Computed values

MgRh$_2$NiC in P4/mmm, tetragonal by DFT-LDA → formation energy -0.3 eV/atom
SrYB2O6 in #148 by HSE → formation energy -2.7 eV/atom
Au$_8$OF$_6$ in R-3, rhombohedral by GGA-PBEsol → formation energy -0.2 eV/atom
Pb$_2$TeCl$_2$ in R-3m, rhombohedral by vdW-DF3-opt2 → formation energy -0.9 eV/atom
MoNi$_2$Ru in P4/mmm, tetragonal by DFT-LDA → formation energy 0.1 eV/atom
Nb$_3$V$_2$Ge in Cmmm, orthorhombic by GGA-PBEsol → formation energy -0.1 eV/atom
AgYTe2 in R3m by PET-OMat-S (machine-learned potential) → formation energy -0.7 eV/atom
Y$_2$O$_3$ in P6$_3$/mmc, hexagonal by MS-PBEl → formation energy -3.5 eV/atom [experimental value: Y2O3 (Ia-3): formation enthalpy -1907 kJ/mol (298 K)]